First-principles data

At the PBEsol level, Rb2AsBr5 (space group I4mm) (remark: without LO-TO splitting) shows a top optical phonon of 275 cm⁻¹. According to PBEsol, Be3Hg2SSe4 (space group R3m) (remark: without LO-TO splitting) has a top optical phonon of 608 cm⁻¹. According to PBEsol, ordered Mg0.25Hg0.125Zn0.625Se (space group P3m1) (uniaxial ε_[11-20] = +3%, ε⊥ = 0) (remark: without LO-TO splitting) has a top optical phonon of 318 cm⁻¹. According to r2SCAN, CuGeSbTe (space group R3m) (remark: without LO-TO splitting) has a top optical phonon of 237 cm⁻¹. According to PBEsol, BaGe2Sn3 (space group P6/mmm) (remark: without LO-TO splitting) has a top optical phonon of 134 cm⁻¹. At the PBEsol level, Mo2TiSi2C5 (space group P3m1) (remark: without LO-TO splitting) shows a top optical phonon of 781 cm⁻¹. At the PBEsol level, ordered In0.5Al0.5Sb0.25As0.75 (space group P-4m2) (uniaxially strained by +1.5% along [001]) (remark: without LO-TO splitting) shows a top optical phonon of 347 cm⁻¹. According to r2SCAN, ordered NaAlS0.5Te0.5Se (space group C2) (remark: without LO-TO splitting) has a top optical phonon of 430 cm⁻¹. According to r2SCAN+D3(BJ), CaClI (space group C2/m) (uniaxially strained by +1.5% along [001]) (remark: without LO-TO splitting) has a top optical phonon of 240 cm⁻¹. According to PBEsol, ordered Mg0.25Zn0.75O (space group P-43m) (at 8 gigapascals) (remark: without LO-TO splitting) has a top optical phonon of 576 cm⁻¹. According to PET-OMAD-S (machine-learned potential), RhHfLiSi (space group F-43m) (remark: without LO-TO splitting) has a top optical phonon of 419 cm⁻¹. According to HSE06, Sc2LaNC2 (space group P-3m1) (same cell size and shape as LaSc2NO2) (remark: without LO-TO splitting) has a top optical phonon of 598 cm⁻¹. At the HSE06 level, RhCu2Ga (space group P4/mmm) (remark: doubtful: differences from other cells or methods may come from unequal k-meshes, smearings or other settings; without LO-TO splitting) shows a top optical phonon of 238 cm⁻¹. According to PET-OMat-S (machine-learned potential), SnTi4AgC2 (space group P-6m2) (remark: without LO-TO splitting) has a top optical phonon of 620 cm⁻¹. According to r2SCAN, NaSrAlH6 (space group F-43m) (remark: without LO-TO splitting) has a top optical phonon of 1585 cm⁻¹. According to PBEsol, HgZn4Te5 (space group R3m) (at 1.5 GPa) (remark: without LO-TO splitting) has a top optical phonon of 202 cm⁻¹. At the r2SCAN+rVV10 level, TaTiS3Se (space group P3m1) (same cell size and shape as HfTaS3Se) (remark: without LO-TO splitting) shows a top optical phonon of 354 cm⁻¹. According to PBEsol, Al2Pt3Mo (space group P4/mmm) (same cell size and shape as MoRu3Al2) (remark: without LO-TO splitting) has a top optical phonon of 369 cm⁻¹. At the HSEsol level, SbTe (space group I4/mmm) (remark: without LO-TO splitting) shows a top optical phonon of 144 cm⁻¹. According to LDA, F (space group P63/m) (at 2 gigapascals) (remark: without LO-TO splitting) has a top optical phonon of 973 cm⁻¹. At the PET-OMat-S+D3(BJ) (machine-learned potential) level, ordered Al0.5Ga0.5Se (space group Cm) (same cell size and shape as AlGaTe2) (remark: without LO-TO splitting) shows a top optical phonon of 372 cm⁻¹. At the HSE06 level, Al4CuRu (space group R-3m) (remark: without LO-TO splitting) shows a top optical phonon of 323 cm⁻¹. At the PBEsol level, SnFr2Cl4 (space group I4/mmm) (remark: without LO-TO splitting) shows a top optical phonon of 190 cm⁻¹. According to PET-OMAD-S (machine-learned potential), RhAgRb2H6 (space group P-3m1) (remark: without LO-TO splitting) has a top optical phonon of 1827 cm⁻¹. According to r2SCAN, 2H-AlAuO2 (remark: without LO-TO splitting) has a top optical phonon of 797 cm⁻¹. At the r2SCAN level, Mg5ZnO6 (space group P-3m1) (remark: without LO-TO splitting) shows a top optical phonon of 697 cm⁻¹. According to r2SCAN, SnCdAu2Te4 (space group I-42m) (remark: without LO-TO splitting) has a top optical phonon of 174 cm⁻¹. According to PBEsol, ordered Ba0.5Sr0.5Mg (space group P4/mmm) (remark: without LO-TO splitting) has a top optical phonon of 165 cm⁻¹. At the r2SCAN level, Ag2AlF5 (space group Immm) (remark: without LO-TO splitting) shows a top optical phonon of 600 cm⁻¹. At the PBEsol level, ordered Cs0.2K0.8H (space group C2/m) (-1.5% (001) biaxial strain) (remark: without LO-TO splitting) shows a top optical phonon of 759 cm⁻¹. At the vdW-DF2 level, PdHfGe (space group F-43m) (remark: without LO-TO splitting) shows a top optical phonon of 183 cm⁻¹. According to PBEsol, BaRhAl6 (space group P4/mmm) (remark: without LO-TO splitting) has a top optical phonon of 375 cm⁻¹.